Computed values

[r²SCANh] Ba2CoSi2O7 (P-421m): theoretical band gap = 3.98 eV
[hybrid DFT (HSE06)] CuBeGaSe3 (Cm): theoretical band gap = 1.78 eV